Relaxed structures from a DFT study of the reaction Si-O + HBr → Si-Br + H-O of one molecule with one Si-O bond in amorphous Hf2Si2O5N2

They can include metastable forms, forms that only their symmetry keeps from distorting, and reference structures, such as a clean host or a free molecule. Many lattices were held, and may come from another functional. Learned potentials proposed many of the starting structures, and made any amorphous part.

A cell of the film after the reaction (1 Br, 1 H, 20 Hf, 20 N, 50 O and 20 Si atoms), relaxed in r2SCAN+rVV10:
112
Lattice="11.173 -0.1768 -0.0694 -0.1798 10.9036 -0.0753 -0.0705 -0.0753 11.4822" pbc="T T T"
O 7.77 0.853 0.114
O 3.363 8.694 0.257
O 4.858 4.999 0.418
O 9.598 6.15 0.436
N 5.775 7.524 0.539
Hf 9.803 8.237 0.626
O 0.703 4.67 0.927
O 4.118 0.283 0.952
N 6.618 3.277 1.008
Hf 3.82 6.701 1.069
Si 7.519 1.918 1.36
O 6.893 9.836 1.505
Si 6.703 8.198 1.76
O 1.417 1.542 1.881
O 9.85 9.911 1.939
O 9.025 2.189 1.96
O 0.083 7.612 1.953
O 8.254 7.678 1.989
Si 0.331 0.251 2.127
O 3.222 4.973 2.162
Hf 1.879 3.521 2.301
Hf 10.515 5.485 2.301
Hf 5.064 3.959 2.41
O 3.674 2.453 2.495
O 6.651 1.3 2.603
Hf 3.199 0.506 2.705
H 9.478 9.764 2.833
N 1.257 10.135 2.837
O 5.817 5.753 2.852
N 3.212 7.591 2.868
O 8.752 5.173 3.01
Si 9.973 2.336 3.248
N 11.046 3.627 3.179
O 10.792 0.869 3.393
N 6.211 8.278 3.408
Hf 1.348 8.102 3.532
N 4.321 10.026 3.621
Hf 6.373 10.631 3.642
Si 4.497 8.264 3.709
Hf 7.416 6.39 3.779
O 2.199 3.712 4.333
O 5.422 3.627 4.363
N 0.131 6.441 4.483
O 8.33 -0.151 4.555
O 10.704 8.802 4.584
O 9.278 2.358 4.722
N 2.665 0.898 4.859
Hf 0.61 10.757 4.935
O 8.77 7.046 5.24
Hf 0.174 4.371 5.324
O 4.325 7.902 5.313
O 1.963 9.236 5.317
Si 2.311 2.446 5.377
Si 10.345 7.419 5.38
O 5.729 0.742 5.498
Si 9.019 0.922 5.568
Hf 3.782 10.153 5.618
Si 5.675 4.402 5.72
N 6.774 5.72 5.736
O 0.787 2.529 5.953
N 10.41 0.252 6.228
O 4.358 5.355 6.305
O 3.264 2.983 6.57
O 1.735 5.204 6.593
O 7.989 1.444 6.691
Si 6.366 1.559 6.8
O 5.455 9.359 6.779
N 10.177 4.7 6.929
Hf 5.553 7.293 6.928
N 5.915 3.239 6.961
Si 3.149 4.521 7.014
Hf 8.416 5.921 7.128
N 10.326 7.428 7.155
O 3.582 0.049 7.528
O 7.543 7.781 7.821
Si 10.739 0.37 7.869
Hf 0.594 6.204 7.959
O 1.145 0.166 8.216
O 6.059 0.861 8.229
O 7.962 4.025 8.318
Si 6.317 4.051 8.422
O 6.145 5.708 8.365
O 1.901 7.58 8.508
O 10.548 1.786 8.586
O 3.285 4.569 8.609
Hf 4.965 10.08 8.577
O 9.629 10.207 8.568
Si 2.62 0.448 8.797
Hf 9.968 3.58 8.77
O 4.962 7.911 8.813
Hf 9.339 8.335 8.807
O 3.049 1.943 9.228
O 8.929 6.229 9.36
N 0.405 4.935 9.549
Si 3.607 3.39 9.708
N 5.389 3.492 9.793
N 3.017 10.178 9.808
Hf 6.416 7.412 10.145
O 10.853 7.997 10.296
Hf 1.774 8.223 10.314
O 9.199 3.772 10.636
N 5.594 9.883 10.568
Si 8.778 5.299 10.719
N 8.061 8.78 10.73
O 2.57 3.737 10.934
O 7.123 5.385 10.862
Si 1.394 4.96 10.951
Si 6.027 4.158 11.248
N 2.183 6.438 11.192
Si 3.988 10.008 11.231
Br 0 0.066 11.333
Si 7.073 10.124 11.359

A cell of the film with the gas or its products, at a minimum along the reaction's path (1 Br, 1 H, 20 Hf, 20 N, 50 O and 20 Si atoms), relaxed in r2SCAN+rVV10:
112
Lattice="11.4538 0.45 -0.1206 0.4542 11.0337 -0.2322 -0.1188 -0.2239 11.1051" pbc="T T T"
O 10.405 7.438 -0.239
O 4.407 9.917 -0.209
N 7.502 10.082 -0.138
Si 10.438 0.827 -0.034
N 7.76 6.638 -0.025
N 4.6 7.014 0.334
Si 7.719 4.949 0.458
Hf 3.141 8.408 0.673
Hf 2.336 0.961 0.798
O 9.533 1.905 0.796
Hf 10.934 3.944 0.784
Si 6.206 6.873 0.848
O 0.698 8.646 0.993
O 0.286 0.252 1.067
O 4.255 1.392 1.266
O 3.013 4.346 1.278
O 8.921 4.354 1.383
O 11.628 5.599 1.372
N 6.381 5.26 1.471
Si 7.386 9.53 1.462
Hf 11.282 7.483 1.818
O 6.632 8.136 1.794
N 2.815 10.302 1.822
O 6.28 10.679 1.863
O 6.715 2.632 2.119
O 8.807 9.578 2.182
O 1.817 2.281 2.54
Hf 0.804 10.024 2.549
Hf 8.667 2.357 2.629
Si 2.851 3.615 2.689
O 1.698 7.095 2.708
O 10.609 3.553 2.922
O 4.19 8.496 2.975
Hf 5.527 1.278 3.161
O 4.343 3.134 3.23
Hf 6.086 4.351 3.229
O 11.012 9.139 3.27
Si 3.607 10.039 3.274
N 10.495 0.906 3.554
O 7.671 0.883 3.691
O 5.041 5.952 3.835
O 10.895 6.532 3.803
Hf 9.449 10.348 3.931
N 2.179 4.459 4.034
Hf 0.313 1.942 4.143
N 8.073 3.896 4.052
Si 4.539 7.432 4.235
N 4.135 0.156 4.287
Hf 9.826 4.905 4.357
N 2.185 10.054 4.355
Hf 1.46 6.379 4.493
O 8.286 8.96 4.816
O 5.762 8.141 4.995
O 6.011 2.708 5.123
N 3.118 7.479 5.151
N 10.672 3.384 5.535
O 2.002 2.268 5.568
Si 2.486 3.879 5.585
Si 7.002 8.8 5.716
Si 2.329 8.89 5.678
Hf 3.011 0.467 5.941
O 0.859 8.082 5.961
O 10.381 10.28 5.953
Hf 7.97 3.087 6.112
O 8.737 5.407 6.051
O 3.955 3.946 6.244
O 1.682 5.063 6.428
O 8.082 1.16 6.504
Si 5.129 2.893 6.499
O 6.564 10.126 6.459
O 9.99 7.634 6.661
Si 10.963 8.927 6.701
O 4.483 1.446 6.926
O 7.407 7.571 6.908
N 2.906 9.919 6.886
Si 8.833 6.611 7.138
Si 10.875 3.487 7.234
H 6.58 7.381 7.49
N 6.354 3.138 7.645
O 11.239 4.966 7.739
N 9.312 3.106 7.85
Hf 6.332 0.602 7.937
Hf 9.603 0.569 7.864
O 0.607 2.063 7.974
Si 1.208 5.273 8.055
Br 4.645 7.283 8.237
O 11.138 9.586 8.175
O 0.804 6.785 8.391
N 8.816 5.904 8.658
N 8.505 10.984 8.653
O 5.445 10.566 8.8
Hf 3.535 9.836 8.882
Si 8.937 4.207 9.127
O 2.236 4.609 9.055
O 8.745 8.37 9.245
Si 6.091 3.274 9.405
N 10.77 1.097 9.536
Si 0.819 1.442 9.521
N 2.263 0.594 9.775
O 5.91 1.678 9.81
O 4.827 4.11 9.883
Si 8.644 9.859 9.895
Si 8.854 6.949 10.046
Hf 0.405 7.917 9.995
O 2.103 8.937 9.993
N 7.552 3.826 10.074
O 10.16 4.284 10.165
Hf 3.319 5.157 10.726
O 10.099 10.131 10.676
O 1.869 6.633 10.922
Hf 5.271 0.058 11.039
O 0.906 2.336 10.954

A cell of the film after the reaction (1 Br, 1 H, 20 Hf, 20 N, 50 O and 20 Si atoms), relaxed in r2SCAN+rVV10:
112
Lattice="11.4538 0.45 -0.1206 0.4542 11.0337 -0.2322 -0.1188 -0.2239 11.1051" pbc="T T T"
N 7.397 9.961 -0.261
O 10.452 7.337 -0.192
N 7.78 6.666 -0.041
Si 10.194 0.847 0.102
O 1.813 6.726 0.051
N 4.571 6.996 0.227
Si 7.825 5.003 0.583
Hf 3.064 8.386 0.635
Hf 2.255 1.01 0.812
Si 6.183 6.855 0.797
O 9.234 1.852 0.939
Hf 10.968 3.804 0.856
O 0.717 8.706 0.858
O 4.218 1.425 1.136
O 0.097 0.402 1.155
O 3.024 4.289 1.331
Si 7.283 9.502 1.373
O 9.042 4.463 1.535
N 6.444 5.319 1.548
O 0.339 4.933 1.557
Hf 11.527 7.317 1.67
O 6.479 8.153 1.729
N 2.688 10.317 1.712
O 6.22 10.713 1.703
O 8.604 9.571 2.24
O 6.746 2.755 2.294
Hf 0.653 9.965 2.5
O 1.861 2.244 2.589
O 1.808 7.155 2.73
Hf 8.677 2.298 2.833
Si 2.855 3.604 2.758
O 10.727 3.276 2.946
O 4.053 8.57 2.872
Hf 5.463 1.307 2.979
O 10.893 9.045 3.13
Si 3.474 10.122 3.179
O 4.375 3.161 3.275
Hf 6.125 4.446 3.359
N 10.334 0.77 3.598
O 7.524 0.853 3.744
O 11.002 6.503 3.676
O 4.991 6.062 3.828
Hf 9.325 10.299 3.937
N 4.054 0.236 4.101
N 2.183 4.485 4.071
Hf 0.411 1.621 4.246
N 8.228 3.995 4.197
Si 4.452 7.546 4.151
Hf 10.128 4.761 4.256
N 2.059 10.183 4.285
Hf 1.462 6.415 4.518
O 5.685 8.382 4.768
N 3.078 7.61 5.148
O 8.021 9.39 5.221
O 6.006 3.269 5.332
N 10.873 3.128 5.514
O 2.179 2.248 5.622
Si 2.455 3.898 5.627
Si 2.237 9.016 5.625
Si 6.551 9.235 5.774
Hf 3.387 0.472 5.988
O 0.777 8.163 5.969
O 10.337 10.408 5.987
Hf 7.927 3.384 6.228
O 10.039 5.346 6.178
O 5.902 10.665 6.184
O 3.853 4.232 6.383
O 1.534 5.097 6.397
O 7.694 5.827 6.38
O 7.892 1.393 6.597
Si 5.09 3.269 6.694
O 9.749 7.839 6.694
Si 10.863 9.028 6.717
H 6.897 6.206 6.806
N 2.955 9.965 6.818
O 4.455 1.81 7.051
Si 9.165 6.363 7.066
Si 10.955 3.314 7.199
Br 6.132 8.038 7.725
Hf 9.507 0.739 7.83
N 6.333 3.348 7.842
Hf 6.27 0.848 7.944
O 0.283 1.472 7.869
N 9.352 3.17 7.862
Si 1.274 5.222 8.073
O 0.346 3.909 8.199
O 11.191 9.614 8.196
O 0.468 6.561 8.435
N 8.395 10.918 8.534
N 9.02 5.87 8.681
O 5.262 10.764 8.715
O 2.601 5.032 8.912
Hf 3.399 9.868 8.857
Si 9.018 4.198 9.213
O 8.949 8.351 9.268
Si 0.571 1.281 9.54
Si 6.153 3.335 9.584
N 10.454 1.172 9.69
N 1.972 0.394 9.83
O 2.192 8.533 9.766
Si 8.583 9.835 9.821
O 5.992 1.702 9.879
Hf 0.29 7.885 9.933
Si 8.919 6.919 10.046
O 4.864 4.077 10.13
N 7.643 3.846 10.207
O 10.199 4.253 10.28
Hf 3.292 5.138 10.807
O 4.228 9.639 10.798
O 9.945 10.141 10.753
Hf 5.215 0.014 10.941
O 0.89 2.313 10.856

A cell of the film with the gas or its products, at a minimum along the reaction's path (1 Br, 1 H, 20 Hf, 20 N, 50 O and 20 Si atoms), relaxed in r2SCAN+rVV10:
112
Lattice="11.173 -0.1768 -0.0694 -0.1798 10.9036 -0.0753 -0.0705 -0.0753 11.4822" pbc="T T T"
Si 7.162 10.183 -0.108
O 7.764 0.846 0.123
O 3.382 8.661 0.286
O 4.858 4.968 0.44
O 9.649 6.104 0.481
N 5.797 7.508 0.581
Hf 9.849 8.241 0.705
O 4.151 0.256 0.975
N 6.637 3.276 1.036
O 0.741 4.632 0.964
Hf 3.849 6.67 1.109
O 10.375 10.117 1.115
Si 7.495 1.891 1.385
O 6.935 9.821 1.526
O 1.455 1.403 1.825
Si 6.742 8.18 1.786
O 8.979 2.129 2.035
O 0.091 7.565 2.038
O 8.298 7.686 2.028
Si 0.421 0.169 2.199
O 3.226 4.911 2.188
Hf 1.901 3.457 2.338
Hf 10.53 5.426 2.343
Hf 5.078 3.911 2.442
O 3.674 2.396 2.519
O 6.572 1.276 2.591
Hf 3.244 0.43 2.745
O 5.831 5.706 2.885
N 3.241 7.521 2.915
N 1.312 10.051 2.921
O 8.763 5.143 3.053
N 11.059 3.534 3.184
Si 9.99 2.238 3.27
O 10.773 0.74 3.382
N 6.238 8.24 3.429
Hf 1.372 8.014 3.605
N 4.34 9.959 3.645
Hf 6.383 10.599 3.634
Si 4.528 8.206 3.74
Hf 7.428 6.364 3.819
O 2.209 3.65 4.363
O 5.436 3.59 4.395
O 8.303 -0.135 4.538
N 0.14 6.337 4.546
O 10.775 8.701 4.613
O 9.38 2.301 4.787
N 2.711 0.832 4.867
Hf 0.636 10.676 4.978
O 8.787 7.004 5.284
O 4.365 7.858 5.347
Si 2.336 2.37 5.386
Hf 0.131 4.247 5.369
Si 10.368 7.351 5.427
O 2 9.176 5.392
O 5.706 0.711 5.515
Si 9.028 0.852 5.594
Hf 3.813 10.112 5.644
Si 5.683 4.38 5.747
N 6.776 5.704 5.776
O 0.792 2.373 5.904
N 10.364 0.035 6.208
O 4.344 5.303 6.32
O 3.257 2.906 6.606
O 1.714 5.085 6.625
O 7.971 1.391 6.68
Si 6.36 1.528 6.808
O 5.481 9.332 6.818
N 5.922 3.215 6.988
Si 3.151 4.451 7.032
N 10.176 4.681 6.974
Hf 5.564 7.266 6.969
Hf 8.436 5.923 7.181
N 10.333 7.407 7.209
O 3.574 -0.007 7.56
Si 10.714 0.339 7.817
O 7.555 7.777 7.892
Hf 0.593 6.141 7.965
O 10.336 1.858 8.088
O 1.14 0.261 8.206
O 6.051 0.838 8.245
O 7.972 4.037 8.337
Si 6.331 4.037 8.441
O 6.138 5.692 8.395
O 1.894 7.528 8.523
O 3.303 4.522 8.628
Hf 4.967 10.058 8.6
O 9.689 10.248 8.692
Si 2.617 0.428 8.818
Hf 9.955 3.55 8.826
O 4.949 7.892 8.847
Hf 9.367 8.363 8.874
O 3.109 1.903 9.267
O 8.981 6.242 9.417
N 0.418 4.913 9.59
Si 3.653 3.361 9.728
N 5.422 3.477 9.824
N 2.982 10.155 9.853
Hf 6.424 7.416 10.172
Hf 1.808 8.182 10.326
O 10.91 8.146 10.398
N 5.603 9.852 10.59
O 9.128 3.763 10.669
N 8.074 8.768 10.749
Si 8.787 5.306 10.768
Br -0.013 1.656 10.893
H 1.274 2.327 10.882
O 2.568 3.678 10.945
O 7.128 5.408 10.896
Si 1.406 4.95 10.987
N 2.217 6.404 11.224
Si 6.053 4.16 11.278
Si 3.996 9.979 11.257

A cell of the film with the gas or its products, at a minimum along the reaction's path (1 Br, 1 H, 20 Hf, 20 N, 50 O and 20 Si atoms), relaxed in r2SCAN+rVV10:
112
Lattice="11.173 -0.1768 -0.0694 -0.1798 10.9036 -0.0753 -0.0705 -0.0753 11.4822" pbc="T T T"
Si 7.174 10.177 -0.086
O 7.755 0.842 0.135
O 3.357 8.675 0.299
O 4.847 4.986 0.418
O 9.624 6.086 0.497
N 5.758 7.503 0.586
Hf 9.8 8.247 0.747
O 4.08 0.257 0.911
N 6.618 3.273 1.034
O 0.708 4.612 0.959
Hf 3.801 6.681 1.116
O 10.222 10.121 1.262
Si 7.502 1.9 1.384
O 6.918 9.813 1.543
Si 6.692 8.174 1.799
O 1.315 1.469 1.857
O 8.995 2.16 2.009
O 8.241 7.655 2.046
O 0.055 7.592 2.074
O 3.208 4.92 2.171
Si 0.328 0.199 2.263
Hf 1.861 3.466 2.338
Hf 10.513 5.449 2.347
Hf 5.047 3.915 2.436
O 3.632 2.395 2.482
O 6.587 1.286 2.596
Hf 3.186 0.432 2.712
O 5.83 5.696 2.876
N 3.197 7.551 2.924
N 1.259 10.1 2.958
O 8.761 5.149 3.079
N 11.048 3.57 3.204
Si 9.963 2.285 3.28
N 6.191 8.249 3.44
O 10.721 0.783 3.466
Hf 1.34 8.075 3.647
N 4.309 10.001 3.644
Hf 6.362 10.61 3.637
Hf 7.414 6.373 3.819
Si 4.482 8.24 3.756
O 5.384 3.602 4.394
O 2.214 3.7 4.366
O 8.252 -0.097 4.589
N 0.117 6.39 4.567
O 10.762 8.77 4.714
O 9.284 2.383 4.759
N 2.702 0.886 4.857
Hf 0.621 10.753 5.079
O 8.758 7.038 5.29
Si 2.325 2.418 5.387
Hf 0.136 4.311 5.36
O 4.33 7.888 5.36
O 2.01 9.226 5.409
O 5.708 0.754 5.531
Si 10.338 7.386 5.457
Si 8.97 0.946 5.59
Si 5.658 4.403 5.736
Hf 3.799 10.182 5.653
N 6.766 5.71 5.772
O 0.777 2.429 5.902
N 10.313 0.213 6.23
O 4.329 5.343 6.302
O 3.217 2.948 6.638
O 1.704 5.156 6.633
O 7.97 1.509 6.717
Si 6.348 1.576 6.824
O 5.497 9.36 6.787
N 5.877 3.248 6.987
Si 3.135 4.505 7.016
N 10.163 4.649 6.974
Hf 5.56 7.293 6.954
Hf 8.425 5.916 7.185
N 10.292 7.374 7.228
O 3.651 0.14 7.573
O 1.205 0.091 7.797
Si 10.747 0.328 7.829
O 7.545 7.765 7.923
Hf 0.566 6.159 7.999
O 6.088 0.903 8.278
O 7.961 4.005 8.345
Si 6.328 4.049 8.432
O 6.139 5.695 8.394
O 10.657 1.772 8.517
O 3.306 4.58 8.615
O 1.804 7.58 8.582
Hf 5.036 10.087 8.584
O 9.692 10.178 8.6
Si 2.526 0.254 8.78
Hf 9.964 3.523 8.798
O 4.959 7.896 8.82
Hf 9.344 8.329 8.917
O 2.916 1.922 9.371
O 9.005 6.184 9.4
N 0.404 4.876 9.587
Si 3.679 3.486 9.746
N 3.157 10.034 9.706
N 5.413 3.483 9.82
H 2.246 1.928 10.118
Hf 6.395 7.429 10.18
Hf 1.743 8.244 10.385
O 10.827 8.076 10.451
N 5.634 9.823 10.594
Br 0.88 0.32 10.718
O 9.182 3.726 10.659
Si 8.809 5.269 10.763
N 8.066 8.754 10.771
O 2.585 3.727 10.939
O 7.145 5.388 10.886
Si 1.372 4.953 10.993
N 2.151 6.429 11.241
Si 4.014 9.952 11.22
Si 6.053 4.172 11.286

A cell of the film with the gas or its products, at a minimum along the reaction's path (1 Br, 1 H, 20 Hf, 20 N, 50 O and 20 Si atoms), relaxed in r2SCAN+rVV10:
112
Lattice="11.4538 0.45 -0.1206 0.4542 11.0337 -0.2322 -0.1188 -0.2239 11.1051" pbc="T T T"
O 10.403 7.363 -0.183
N 7.728 6.649 -0.015
Si 10.12 0.785 0.161
O 1.769 6.67 0.231
N 4.544 7.015 0.285
Si 7.703 4.969 0.545
Hf 3.003 8.361 0.689
Si 6.159 6.868 0.848
Hf 2.17 0.921 0.868
Hf 10.83 3.838 0.866
O 0.713 8.732 0.886
O 9.162 1.783 0.986
O 4.119 1.375 1.145
O 0.02 0.331 1.224
O 2.974 4.254 1.363
Si 7.277 9.514 1.356
O 8.898 4.39 1.489
N 6.348 5.297 1.534
O 0.254 4.931 1.581
Hf 11.548 7.323 1.651
O 6.178 10.693 1.695
O 6.531 8.149 1.786
N 2.693 10.251 1.809
O 8.66 9.714 2.096
O 6.632 2.677 2.228
O 1.744 2.215 2.635
Hf 0.671 9.988 2.604
Hf 8.558 2.316 2.835
Si 2.779 3.56 2.783
O 1.772 7.213 2.811
Hf 5.424 1.237 3.04
O 10.55 3.446 3.007
O 4.125 8.487 3.007
O 10.874 9.065 3.13
O 4.272 3.058 3.312
Hf 6.022 4.368 3.323
Si 3.512 10.008 3.255
N 10.371 0.845 3.699
O 10.938 6.495 3.75
O 7.463 0.841 3.78
O 4.889 5.943 3.837
Hf 9.302 10.266 3.896
N 8.07 3.937 4.118
N 2.103 4.448 4.099
N 4.081 0.118 4.196
Hf 0.248 1.855 4.253
Si 4.468 7.433 4.282
Hf 9.85 4.913 4.38
N 2.113 10.093 4.367
Hf 1.415 6.401 4.55
O 8.159 8.957 4.81
O 5.7 8.089 5.046
N 3.068 7.509 5.244
O 5.99 3.273 5.271
N 10.739 3.444 5.615
O 1.98 2.247 5.672
Si 2.363 3.897 5.661
Si 2.272 8.934 5.698
Si 6.955 8.678 5.833
Hf 3.092 0.465 5.904
O 0.792 8.155 5.996
O 10.241 10.333 5.982
O 8.793 5.415 6.1
Hf 7.879 3.314 6.225
O 3.795 4.041 6.372
O 1.509 5.122 6.459
O 6.476 10.059 6.502
O 7.917 1.332 6.585
O 4.668 1.5 6.616
Si 5.072 3.101 6.599
O 9.967 7.668 6.657
Si 10.868 9 6.71
O 7.392 7.538 6.933
N 2.938 9.936 6.878
Si 8.752 6.683 7.159
Si 10.883 3.364 7.31
Hf 9.466 0.686 7.848
N 6.251 3.278 7.789
Hf 6.247 0.581 7.882
N 9.287 3.172 7.904
O 0.217 1.508 7.953
H 2.177 1.776 8.095
Si 1.229 5.322 8.14
O 0.275 4.01 8.246
O 11.157 9.663 8.18
O 0.388 6.626 8.517
N 8.404 10.884 8.567
N 8.865 5.889 8.666
O 5.165 10.665 8.728
Br 3.131 2.501 8.9
Hf 3.287 9.799 8.929
O 2.57 5.285 8.977
Si 8.919 4.231 9.201
O 8.898 8.318 9.244
Si 6.097 3.25 9.534
Si 0.414 1.212 9.653
N 10.3 1.164 9.748
O 2.17 8.371 9.792
Hf 11.646 8.425 9.847
Si 8.538 9.794 9.827
O 5.959 1.62 9.851
N 1.685 0.161 9.965
O 4.834 4.038 10.139
Si 8.863 6.898 10.069
N 7.552 3.825 10.172
O 10.1 4.329 10.286
O 9.929 10.058 10.742
O 4.137 9.634 10.841
N 7.208 9.698 10.813
Hf 5.15 0.003 10.944
O 0.762 2.248 10.933
Hf 3.288 5.159 10.868

A cell of the film after the reaction (1 Br, 1 H, 20 Hf, 20 N, 50 O and 20 Si atoms), relaxed in r2SCAN+rVV10:
112
Lattice="11.4538 0.45 -0.1206 0.4542 11.0337 -0.2322 -0.1188 -0.2239 11.1051" pbc="T T T"
O 10.376 7.37 -0.158
N 7.439 10.01 -0.227
N 7.68 6.681 -0.083
Si 10.349 0.92 0.025
O 1.085 2.57 0.094
O 1.756 6.702 0.201
N 4.508 6.955 0.302
Si 7.701 5.021 0.515
Hf 3.03 8.358 0.666
O 9.385 1.979 0.815
Si 6.131 6.868 0.825
Hf 10.836 3.914 0.861
O 0.717 8.759 0.912
O 0.12 0.365 1.246
Hf 2.275 0.988 1.18
O 4.234 1.337 1.284
O 3.005 4.247 1.447
Si 7.333 9.49 1.389
O 8.93 4.576 1.496
N 6.346 5.298 1.511
O 0.303 4.981 1.591
Hf 11.552 7.363 1.676
O 6.545 8.132 1.762
O 6.218 10.633 1.777
N 2.779 10.202 1.877
O 8.73 9.629 2.12
O 6.648 2.624 2.151
Hf 0.71 10.016 2.629
Hf 8.58 2.294 2.731
O 1.744 2.277 2.819
O 1.786 7.231 2.835
Si 2.807 3.607 2.89
O 10.506 3.482 2.954
Hf 5.474 1.2 3.1
O 4.204 8.458 3.118
O 10.931 9.114 3.203
Hf 6.014 4.335 3.276
Si 3.571 9.965 3.345
O 4.296 3.048 3.354
O 7.52 0.83 3.731
N 10.365 0.885 3.688
O 10.919 6.558 3.683
O 5 5.938 3.936
Hf 9.326 10.262 3.918
N 8 3.856 4.041
N 2.197 4.557 4.165
Hf 9.674 5.04 4.187
N 4.097 0.13 4.277
Hf 0.16 1.951 4.325
Si 4.505 7.408 4.391
N 2.146 10.062 4.422
Hf 1.39 6.439 4.575
O 8.129 8.939 4.776
O 5.663 8.109 5.231
O 5.95 3.209 5.27
N 3.072 7.478 5.309
N 10.619 3.771 5.459
O 1.962 2.306 5.578
Si 2.38 3.936 5.71
Si 2.289 8.917 5.761
Si 6.977 8.733 5.878
Hf 3.028 0.489 5.955
O 8.605 5.468 5.999
O 0.8 8.137 6.021
O 10.204 10.263 5.995
Hf 7.848 3.298 6.146
O 7.996 1.323 6.514
O 3.787 4.014 6.494
O 1.495 5.112 6.518
O 6.579 10.149 6.515
Si 5.068 3.066 6.624
O 10.002 7.589 6.624
O 4.621 1.489 6.714
Si 10.865 8.946 6.721
O 11.285 1.794 6.841
O 7.439 7.649 7.018
N 2.888 9.952 6.958
Si 10.714 3.435 7.092
Si 8.724 6.675 7.122
H 0.691 1.129 7.377
Hf 9.518 0.682 7.788
N 6.261 3.196 7.804
Hf 6.274 0.642 7.941
N 9.226 3.179 7.854
O 0.165 3.88 8.172
Si 1.146 5.197 8.178
O 11.168 9.608 8.179
Br 2.41 2.146 8.445
N 8.869 5.91 8.645
O 0.37 6.531 8.579
N 8.468 11.02 8.637
O 5.246 10.645 8.761
Hf 3.385 9.816 9.002
O 2.426 4.99 9.074
Si 8.907 4.242 9.173
O 8.95 8.397 9.284
N 10.746 1.257 9.575
Si 6.062 3.243 9.555
O 2.181 8.406 9.783
Si 0.879 1.32 9.922
O 5.9 1.626 9.903
Hf 11.677 8.384 9.867
Si 8.624 9.892 9.86
Si 8.85 6.945 10.049
O 4.773 4.014 10.1
N 7.542 3.837 10.165
O 10.117 4.289 10.234
N 1.988 0.144 10.347
O 10.062 10.224 10.67
O 4.337 9.429 10.829
Hf 5.634 10.997 10.779
Hf 3.257 5.087 10.907

A cell of the film after the reaction (1 Br, 1 H, 20 Hf, 20 N, 50 O and 20 Si atoms), relaxed in r2SCAN+rVV10:
112
Lattice="11.4538 0.45 -0.1206 0.4542 11.0337 -0.2322 -0.1188 -0.2239 11.1051" pbc="T T T"
O 10.064 10.341 -0.28
O 10.501 7.393 -0.233
N 7.325 10.134 -0.15
O 4.169 10.099 -0.095
N 7.807 6.657 0.031
Si 10.191 0.819 0.144
O 1.848 6.661 0.269
N 4.641 7.083 0.318
Si 7.715 4.967 0.495
Hf 2.24 0.705 0.814
O 3.944 1.653 0.759
Hf 10.777 3.741 0.84
Hf 3.105 8.353 0.824
Si 6.252 6.93 0.88
O 0.826 8.738 0.881
O 9.245 1.842 0.988
O 0.077 0.411 1.237
O 3.032 4.295 1.388
O 8.902 4.381 1.447
O 0.251 4.852 1.496
N 6.362 5.296 1.496
Si 7.206 9.701 1.469
Hf 11.638 7.251 1.612
O 6.574 8.244 1.803
O 6.109 10.895 1.87
N 2.727 10.228 1.961
O 8.592 9.883 2.218
O 6.644 2.541 2.277
O 1.749 2.178 2.56
Hf 0.702 9.975 2.616
Si 2.808 3.477 2.747
Hf 8.588 2.292 2.846
O 1.832 7.159 2.823
O 10.526 3.439 2.978
O 4.159 8.48 3.074
O 10.893 9.034 3.101
Hf 6.017 4.323 3.239
O 4.295 2.96 3.279
Si 3.533 10.004 3.414
Hf 5.606 1.233 3.555
N 10.418 0.814 3.695
O 10.995 6.452 3.708
O 4.879 5.873 3.811
O 7.605 0.888 4.024
Hf 9.403 10.216 3.977
N 8.037 3.976 4.076
N 2.122 4.381 4.071
Hf 0.279 1.851 4.185
Hf 9.839 4.914 4.34
Si 4.496 7.365 4.3
N 4.085 0.088 4.409
N 2.105 10.037 4.47
Hf 1.463 6.329 4.553
O 8.233 8.888 4.85
O 5.786 7.953 5.018
O 6.015 2.95 5.127
N 3.107 7.432 5.274
N 10.689 3.409 5.536
O 1.928 2.186 5.575
Si 2.39 3.797 5.622
Si 7.01 8.558 5.836
Si 2.3 8.851 5.751
O 0.815 8.079 6.026
Hf 3.016 0.455 6.132
O 8.852 5.374 6.107
O 10.292 10.302 6.089
Hf 7.895 3.29 6.191
O 3.861 3.902 6.25
Si 5.14 2.993 6.518
O 1.597 4.996 6.498
O 6.505 9.905 6.543
O 7.876 1.301 6.673
O 4.81 1.391 6.664
O 10.01 7.633 6.717
Si 10.927 8.954 6.789
O 7.423 7.432 6.942
N 2.976 9.805 6.96
Si 10.838 3.27 7.21
Si 8.804 6.631 7.175
N 6.29 3.476 7.642
O 0.071 1.325 7.756
Hf 6.283 0.415 7.91
Hf 9.446 0.728 7.88
N 9.263 3.155 7.867
O 0.22 3.871 8.196
Si 1.255 5.116 8.169
O 11.267 9.518 8.276
Br 2.812 2.012 8.486
O 0.553 6.5 8.523
N 8.943 5.897 8.697
N 8.455 10.888 8.659
O 5.261 10.571 8.849
Hf 3.365 9.758 8.988
Si 8.958 4.228 9.174
O 2.448 4.849 9.177
O 8.738 8.355 9.347
Si 0.525 1.117 9.432
Si 6.111 3.335 9.386
O 5.932 1.707 9.675
N 10.378 1.275 9.759
O 2.46 8.186 9.807
N 1.503 -0.108 9.997
O 4.888 4.128 10.035
Hf 0.464 7.871 9.967
Si 8.536 9.841 9.96
N 7.565 3.845 10.111
Si 8.918 6.929 10.088
O 10.142 4.268 10.258
H 1.492 3.045 10.467
O 0.919 2.306 10.748
Hf 3.429 5.151 10.916
Hf 5.157 0.24 10.995
